| Compound | Space group | Theory | Remark | ω_max(Γ) [cm-1] |
|---|---|---|---|---|
| ZnCaO2 | P3m1 | DFT-PBEsol | without LO-TO splitting | 519 |
| rock salt TaC | Fm-3m | DFT-PBEsol | without LO-TO splitting | 561 |